Fluorine at an interstitial site next to a vanadium-on-silicon substitution in 4H-silicon carbide (4H polytype, charge -2, spin 1, on the hexagonal site of Si, about Cs symmetry, nucleus: Si with 1 F at 1.86 Å and 4 C at 1.88 to 1.95 Å, 3.08 Å from the atom with the most spin, mean of 2 alike) was studied in DD-PBE0 on HSE06 geometries (remark: the isotropic part lacks core polarization), where its isotropic ²⁹Si hyperfine coupling a equals -18.0 MHz and its axial ²⁹Si hyperfine coupling b (A∥ = a + 2b) equals -1.14 MHz.